First-principles data

Within PBEsol+DMFT, NiAs-type cobalt(II) sulfide in P6$_3$/mmc, hexagonal is found to have a largest lasting moment of a d shell in the paramagnet of 0.286 μB, a largest instantaneous moment of a d shell of 1.415 μB and a mass enhancement of the quasiparticles of 1.591.